We ran r²SCAN+rVV10 on a neutral missing selenium atom (V_Se) in beta-InSe (under selenium-rich conditions) and found that its defect formation energy (no ionic relaxation) is 3.06 eV and its change in net magnetic moment is 0.0 μB.
We ran DD-RSH-CAM on ruthenium in an interstitial position (Ru_i) in rhombohedral YOF (R-3m) (remark: further charges may be stable) and found that its emission linewidth at 300 K for hole capture by the +1 charge state is 0.80 eV.